orthorhombic CsK2Pb2Br7 (space group Imm2)
functional: r2SCAN+rVV10
energy above hull: 62 meV/atom
cohesive energy: 3.09 eV/atom
density: 4.28 g/cm³
formation energy with spin-orbit coupling: -1.448 eV/atom

SrInIrO6 (space group P-31c)
functional: r²SCAN
electrons per atom (filled shells, In 5s): 0.5
band centre from the Fermi level (filled shells, In 5s): -4.86 eV
electrons per atom (filled shells, In 5p): 0.6
band centre from the Fermi level (filled shells, In 5p): -3.71 eV
electrons per atom (filled shells, Ir 5d): 5.8
band centre from the Fermi level (filled shells, Ir 5d): -5.57 eV

LiYbP4O12 (space group C2/c)
functional: r²SCAN
mean Bader basin volume (Li): 3.1 Å³
mean Bader basin volume (Yb): 12.1 Å³
mean Bader basin volume (P): 2.8 Å³
mean Bader basin volume (O): 15.8 Å³

orthorhombic TmAgSe2 (space group P2_12_12_1)
functional: r²SCAN
remark: 4f levels left out
energy above hull: 5 meV/atom
density: 7.48 g/cm³
experimental value: density 7.35 g/cm³ (orthorhombic, AgErSe2 type, X-ray density)

orthorhombic TbB3O6 (terbium metaborate) (space group Pbcn)
functional: r²SCAN
remark: 4f levels left out
gap slope with pressure: 87.2 meV/GPa
theoretical gap slope with log volume: -11.0 eV
hydrostatic bulk modulus: 126 GPa

cubic Cs4NaCd3F12 (space group Im-3m)
functional: HSE06
theoretical gap of one spin: 6.64 eV

Ti3NbRu4 (space group Pmmm)
functional: r²SCAN
remark: metallic, and in good metals electrons carry most of the heat
electronic thermal conductivity by Wiedemann Franz at 300 K: 54 W/(m K)
bulk over shear modulus: 2.10
longitudinal sound speed: 6.54 km/s
transverse sound speed: 3.53 km/s
mean sound speed: 3.94 km/s
Debye temperature: 478 K
minimum lattice thermal conductivity: 1.3 W/(m K)

CrCo4Ga3 (space group P4/mmm)
functional: r²SCAN
plasma frequency: 2.76 eV
rms Fermi velocity: 2.64 ×10⁵ m/s
resistivity times mean free path: 22.1 ×10⁻¹⁶ Ω m²
lowest plasma frequency: 1.10 eV
highest plasma frequency: 3.29 eV
resistivity times mean free path along best axis: 15.5 ×10⁻¹⁶ Ω m²

hexagonal Ta4GaC2S (space group P-6m2)
functional: r²SCAN
absorption of a small sphere in water (400 to 700 nm): 17 μm²/μm³
absorption of a small sphere in water (700 to 1350 nm): 4.3 μm²/μm³

rhombohedral YAu2Al (space group R-3m)
functional: r²SCAN
states at Fermi level with spin-orbit coupling: 0.44 per eV per atom

rhombohedral Cr6AlSn (space group R-3)
functional: r²SCAN
electrons per atom (filled shells, Sn 5p): 3.3
band centre from the Fermi level (filled shells, Sn 5p): -3.77 eV

rhombohedral Sc2Ni15Ir2 (space group R-3m)
functional: r²SCAN
theoretical band gap: 0.00 eV